When the ligand transfer O* + WOF4 → O-WOF3* + F*, which hands F to a top Si atom (originally bonded to 4 O) on amorphous SiO2 with 1.4 free OH per nm² (1.45 nm² cell) is calculated with ωB97M-V//r2SCAN+rVV10 (remark: not checked against measurements; a higher saddle may lie on the way; one patch of a glass that a learned potential made; the site is in a strained three-membered ring; the surface is metastable, as it has a lower form), the activation barrier (from the adsorbed state) is 0.92 eV, the transition-state energy (relative to the separated reactants) is -0.19 eV, the reverse barrier is 1.86 eV and the overall barrier (largest rise from any state to a later one) is 0.92 eV.